Simulation summary

r2SCAN+rVV10 predicts that rutile TiO2 with 1 Ti replaced by Be and 2 by Sb in a supercell of 8 formula units (lowest arrangement found, stress-free, space group P1, the ideal rutile cell's axes a ≤ b) (remark: not checked against measurements; the rutile cell is partly reconstructed; undoped rutile TiO2 comes out much too soft; includes local shifts around the defects) has an average a-axis polar displacement of titanium atoms of 0.066 angstrom, a polar displacement parallel to b averaged over titanium sites of 0.051 angstrom and an avg. Ti polar shift ∥ c of 0.058 angstrom.
r2SCAN-D4//PBE0-D3(BJ) predicts that the gas-phase reaction ScEt3 + NH3 → ScEt2(NH2) + C2H6 (remark: not checked against measurements; the reactants first form a complex; the barrier from the reactants' complex may be much higher) has an enthalpy of activation at 298 K (one step, relative to separated reactants) of -54.7 kJ mol⁻¹.
detailed balance with unit sticking on r2SCAN+rVV10//rev-vdW-DF2 gives SiHI3 on the Ni/Si-terminated (111) surface of NiSi (remark: the same calculation in rev-vdW-DF2 missed its lab check on binding energies) a log10 of the rate constant for desorption in s⁻¹ at 200 °C of 8.7, a log10 of the rate constant for desorption in s⁻¹ at 300 °C of 10.1 and a log10 of the rate constant for desorption in s⁻¹ at 400 °C of 11.0.
HSEsol gives substitutional In on the Sn site in rutile tin dioxide (in its lowest form at each charge) (remark: not checked against measurements) a ΔV_rel (q = -1, EF = EV) of 4.6 Å³, a relaxation volume in charge state -1 with the Fermi level at the conduction band minimum of -3.9 Å³, a change in formation energy per unit tensile biaxial strain in the (001) plane for charge state -1 with the Fermi level at the valence band maximum of -74 meV/% and a strain coefficient of the formation energy for uniaxial stress along [100], tension positive, charge state q = -1, EF = VBM of -15 meV/%.